Computed values

We ran derived from AMSET without the carriers' screening of phonons (r2SCAN's bands fitted to HSE06's, with spin-orbit coupling), and from the phonons' Boltzmann equation (r2SCAN) on Mg$_{2}$BaS$_{3}$ (#71) and found that its peak figure of merit with electrons at 900 K for the lattice scaled from 300 K is 0.165. When In6TeO12 (R-3) is calculated with derived from AMSET without the carriers' screening of phonons (r2SCAN's bands fitted to HSE06's, with spin-orbit coupling), and from the phonons' Boltzmann equation (r2SCAN), the peak figure of merit with electrons at 900 K for the lattice scaled from 300 K is 0.1187. We ran derived from AMSET without the carriers' screening of phonons (r2SCAN's bands fitted to HSE06's, with spin-orbit coupling), and from the phonons' Boltzmann equation (r2SCAN+rVV10) on Be$_{2}$MgTe$_{3}$ (#9) and found that its peak figure of merit with electrons at 900 K for the lattice scaled from 300 K is 0.281. We ran derived from AMSET without the carriers' screening of phonons (r2SCAN's bands fitted to HSE06's, with spin-orbit coupling), and from the phonons' Boltzmann equation (r2SCAN) on Zn$_{4}$CdSe$_{5}$ (#82) (temperature: 300) and found that its peak figure of merit with electrons at 900 K for the lattice scaled from 300 K is 0.166. We ran derived from AMSET without the carriers' screening of phonons (r2SCAN's bands fitted to HSE06's, with spin-orbit coupling), and from the phonons' Boltzmann equation (r2SCAN) on wakefieldite (yttrium vanadate) (temperature: 900, bands: hse06, carriers: electrons, doping: 19) and found that its peak figure of merit with electrons at 900 K for the lattice scaled from 300 K is 0.066. We ran derived from AMSET without the carriers' screening of phonons (r2SCAN's bands fitted to HSE06's, with spin-orbit coupling), and from the phonons' Boltzmann equation (r2SCAN+rVV10) on corundum-type diindium trisulfide and found that its peak figure of merit with electrons at 900 K for the lattice scaled from 300 K is 0.228. When chalcopyrite lithium gallium ditelluride is calculated with derived from AMSET without the carriers' screening of phonons (r2SCAN's bands fitted to HSE06's, with spin-orbit coupling), and from the phonons' Boltzmann equation (r2SCAN+rVV10), the peak figure of merit with electrons at 900 K for the lattice scaled from 300 K is 0.67. When Pt$_{2}$KSe$_{3}$ (#166) is calculated with derived from AMSET without the carriers' screening of phonons (r2SCAN's bands fitted to HSE06's, with spin-orbit coupling), and from the phonons' Boltzmann equation (r2SCAN+rVV10), the peak figure of merit with electrons at 900 K for the lattice scaled from 300 K is 1.025.